{"compound": "SrPd2S3", "space_group": "P41212", "method": "r2SCAN meta-GGA", "per-atom electron population of the occupied Pd(4d) states": 8.9, "Pd 4d-band center vs. VBM (occupied states) [eV]": -2.54, "per-atom electron population of the occupied S(3p) states": 4.8, "S 3p-band center vs. VBM (occupied states) [eV]": -2.79}
{"compound": "tetragonal In8PtCe2", "space_group": "P4/mmm", "method": "r2SCAN meta-GGA", "volume dependence of the magnetic moment, ∂ln m/∂ln V": 0.68, "bulk modulus [GPa]": 65.6}
{"compound": "rhombohedral TiSc3Ag3Te8", "space_group": "R-3m", "method": "HSE06 hybrid DFT", "computed Eg [eV]": 0.4}
{"compound": "orthorhombic Ga6Ti5Hf", "space_group": "Immm", "method": "r2SCAN meta-GGA", "intraband plasma frequency [eV]": 4.84, "root mean square (RMS) electron velocity on the Fermi surface [×10⁵ m/s]": 4.89, "ρ·λ [×10⁻¹⁶ Ω m²]": 10.7, "lowest plasma frequency ωp [eV]": 4.38, "largest principal value of ωp [eV]": 5.07, "electrical resistivity times electron mean free path (ρ·λ) for transport along the best axis [×10⁻¹⁶ Ω m²]": 9.77}
{"compound": "triclinic Ga3In7", "space_group": "P-1", "method": "r2SCAN meta-GGA", "per-atom electron population of the occupied Ga(4p) states": 2.0, "mean energy of the filled gallium 4p states measured from the Fermi level [eV]": -3.32}
{"compound": "YScIn2", "space_group": "P4/mmm", "method": "r2SCAN meta-GGA", "density of states at the Fermi energy [per eV per atom]": 0.60}
{"compound": "orthorhombic Pd3Ge", "space_group": "Cmcm", "method": "r2SCAN meta-GGA", "density of states at the Fermi energy [per eV per atom]": 0.46}
{"compound": "tetragonal ZnIr2HfLa", "space_group": "I-4m2", "method": "r2SCAN meta-GGA", "G-modulus [GPa]": 23.5, "modulus of elasticity [GPa]": 66.5, "negative ratio of transverse to axial strain": 0.42, "theoretical density [g/cc]": 12.5, "bulk modulus [GPa]": 133, "elastic anisotropy (universal index)": 1.9}